Computed values

S substituting for P (next to 6 Ru and 3 Ti) in TiRuP in P31m (1 in 9) was studied in r²SCAN, where its average DOS within approximately ±0.4 eV of the Fermi level equals 0.589 states/eV per atom.

Sr substituting for U in UCu2Si2 in I4/mmm (1 in 5) was studied in BEEF-vdW, where its average DOS within approximately ±0.4 eV of the Fermi level equals 0.881 states/eV per atom, its spin polarization around the Fermi energy equals 67.77 %, its net spin magnetization integrated over the cell equals 9.393 μB and its max. atomic spin moment ms equals 2.205 μB.

Cr-site Cu in MgCrIn5 in P4/mmm, tetragonal (on 1 of 4 sublattice sites) was studied in GGA-PBEsol, where its average DOS within approximately ±0.4 eV of the Fermi level equals 0.450 states/eV per atom, its spin polarization around the Fermi energy equals -2.16 %, its net spin magnetization integrated over the cell equals 3.402 μB and its max. atomic spin moment ms equals 3.245 μB.

Within r²SCAN, a neutral Zn monovacancy (next to 5 Cu and 3 Ni) in NiCu2Zn3 in P-3m1, trigonal (36-atom supercell) is found to have an average DOS within approximately ±0.4 eV of the Fermi level of 0.358 states/eV per atom.

Within rMS-RPBEl, Fe-site Ni (site 3 of 4) in Fe4Co in P-3m1, trigonal (doped with 12.5% nickel) is found to have an average DOS within approximately ±0.4 eV of the Fermi level of 1.035 states/eV per atom, a spin polarization around the Fermi energy of -67.38 %, a net spin magnetization integrated over the cell of 23.01 μB and a max. atomic spin moment ms of 2.683 μB.

Zr6TiBi2 in P31m, trigonal was studied in GGA-PBEsol, where its average DOS within approximately ±0.4 eV of the Fermi level equals 0.828 states/eV per atom.

Within HSE, Mn4CoTe6 in R-3, rhombohedral is found to have an average DOS within approximately ±0.4 eV of the Fermi level of 0.309 states/eV per atom, a spin polarization around the Fermi energy of 94.95 % and a max. atomic spin moment ms of 4.551 μB.

Zr3W3Al2C4 in P-3m1, trigonal was studied in HSE, where its average DOS within approximately ±0.4 eV of the Fermi level equals 0.303 states/eV per atom.

NbTi5Si6 in Immm, orthorhombic was studied in r²SCAN+SOC, where its average DOS within approximately ±0.4 eV of the Fermi level equals 0.547 states/eV per atom.

Within LDA, a neutral Mg vacancy in MgLa4Zn in P4/mmm (24-atom cell) is found to have an average DOS within approximately ±0.4 eV of the Fermi level of 1.266 states/eV per atom.

Sc5N4 in R-3m was studied in HISS, where its average DOS within approximately ±0.4 eV of the Fermi level equals 0.312 states/eV per atom.

Mg4Pt2PdIn in C2/m, monoclinic was studied in GGA-PBEsol, where its average DOS within approximately ±0.4 eV of the Fermi level equals 0.291 states/eV per atom.